Calculated properties

Mo(110) surface with a 1/2 ML (2×1) oxygen overlayer in threefold sites, C atom (in C6H16NSi; bonded to H, N and 2 C; one of 2 alike) of reacted SiH3(NiPr2) (split into C6H16NSi (on O) and H (on Mo)), surface coverage 0.89 nm⁻² by r2SCAN ΔSCF on r2SCAN+rVV10 geometries (remark: not checked against measurements; other products may be lower; the hole is probably overscreened in this small cell) → core-level C 1s binding-energy shift (relative to C bonded to H, N and 2 C in gaseous SiH3(NiPr2), after adding the adsorbate-free surface's work function) -0.44 eV, final-state (screening) part of the C 1s shift (relative to C bonded to H, N and 2 C in gaseous SiH3(NiPr2), after adding the adsorbate-free surface's work function) -1.39 eV
α-cristobalite SiO2(101) with 4.9 single silanols per nm², C atom (in C9H17N2Zr; bonded to H, 2 C and Zr; one of 5 alike) of the adsorbed product of the step O-H* + ZrCp(NMe2)3 → O-Zr(C5H5)(NMe2)2* + HNMe2, coverage 0.61 per nm² by PBEsol ΔSCF on r2SCAN+rVV10 geometries (remark: not checked against measurements; the product may have lower forms) → core-level C 1s binding-energy shift (relative to C bonded to H, 2 C and Zr in gaseous ZrCp(NMe2)3) 0.36 eV
bare (100) face of TiN, C atom (bonded to 3 H and C) of intact adsorbed Si(nPr)Cl3, surface coverage 0.86 nm⁻² by PBEsol ΔSCF on r2SCAN+rVV10 geometries (remark: not checked against measurements; at best metastable, as a reacted form is lower; a bond of the surface opens; the hole is probably overscreened in this small cell) → core-level C 1s binding-energy shift (relative to C bonded to 3 H and C in gaseous Si(nPr)Cl3, after adding the adsorbate-free surface's work function) -2.05 eV
bare Ru(0001), C atom (in C4H10NSi; bonded to 2 H and C, and to 2 Ru of the surface) of reacted SiH3(NEt2) (split into C4H10NSi (on Ru) and 3 × H (on Ru)), coverage 0.99 per nm² by PBEsol ΔSCF on r2SCAN+rVV10 geometries (remark: not checked against measurements; other products may be lower) → core-level C 1s binding-energy shift (relative to C bonded to 3 H and C in gaseous SiH3(NEt2), after adding the adsorbate-free surface's work function) -1.19 eV
Si, (In_Si + C_i) complex, charge -1, atom: C with 3 Si at 1.76 to 1.78 Å, part of the defect by r2SCAN ΔSCF (remark: such values missed their lab check; one k-point can split like atoms by about 0.3 eV) → C 1s BE shift referenced to the carbon-on-silicon defect with charge 0 -2.92 eV, initial-state contribution to the C 1s core-level shift relative to substitutional C on the Si site in charge state 0 -2.90 eV, core-hole screening contribution to the C 1s binding-energy shift with respect to substitutional C_Si with charge 0 -0.02 eV
F/a-Al2O3 at 7.2 F atoms nm⁻², C atom (bonded to 3 H and C; one of 4 alike) of intact adsorbed SiH3(NiPr2), surface coverage 0.90 nm⁻² by r2SCAN ΔSCF on r2SCAN+rVV10 geometries (remark: not checked against measurements; one small patch, and a learned potential made the glass; the surface is metastable, as it has a lower form; a bond of the surface opens) → C 1s binding energy shift relative to C bonded to 3 H and C in gas-phase SiH3(NiPr2) 0.87 eV, C 1s BE shift due to initial-state effects (ref. C bound to 3 H and C in SiH3(NiPr2) vapour) 1.59 eV, core-hole screening contribution to the C 1s binding energy shift with respect to C bound to 3 H and another C in gaseous SiH3(NiPr2) -0.72 eV
monoclinic HfO2, (C_O + V_O) complex, charge 0, on the O site with 3 Hf at 2.04 to 2.14 Å and the O site with 4 Hf at 2.14 to 2.25 Å, atom: C with 4 Hf at 2.08 to 2.24 Å and 1 O at 2.69 Å, part of the defect by PBEsol ΔSCF on r2SCAN geometries (remark: such values missed their lab check) → C 1s core-level binding energy shift relative to interstitial C in charge state +4 -10.74 eV
β-Si3N4(0001) surface with 6.0 NH2 and 6.0 NH groups per nm², C atom (bonded to 3 H and Al; one of 2 alike) of intact adsorbed AlMe2Cl, surface coverage 0.67 nm⁻² by HSE06 ΔSCF on r2SCAN+rVV10 geometries (remark: not checked against measurements) → C 1s CLS (reference: C bonded to 3 H and Al in AlMe2Cl gas) -2.73 eV